Computed values

rhombohedral Bi₃Te₄ in No. 166 was studied in r²SCAN+D3(BJ) (remark: doubtful), where its N(E) within ~0.2 eV of EF equals 0.455 states/eV per atom.